DFT results

hexagonal carborundum (#187) by SevenNet-0 (machine-learned potential) (remark: doubtful: it includes the strain energy of another functional's geometry) => enthalpy of formation 0.4 eV atom⁻¹ [experimental value: SiC (β, cubic, F-43m): formation enthalpy = -65.3 kJ/mol (298 K)]
Na2SnBi5 (I4/mmm) by WC => electronic DOS in a window of about ±0.4 eV centered on the Fermi energy 0.529 states/eV per atom
hexagonal argentous oxide by BLYP => theoretical bandgap energy 0.0 eV [experimental value: Ag2O (Pn-3m): band gap = 1.4 eV]
monoclinic Co2GeSi (#4), (100) facet, 18.1 Å slab by PW91 (remark: doubtful: it includes the strain energy of another functional's geometry) => surface energy σ 1.5 J/m^2
WSSe, sheet by DFT (PBEsol) => conduction band minimum below the vacuum level 3.7 eV
monoclinic Zn4S3Se (#8), (010) facet, 3.8 Å slab by DFT-LDA => conduction band minimum below the vacuum level 3.2 eV
trigonal Sc5InN6 (#164) by DFT (PBEsol) (remark: doubtful) => mean electronic dielectric constant ε∞ 11.30, zero-frequency electronic refractive index (directional average) 3.362
rhombohedral BiSb3Se2Te4 (#160) by PET-OMat-S+D3(BJ) (machine-learned potential) => elastic constant C44 23.05 GPa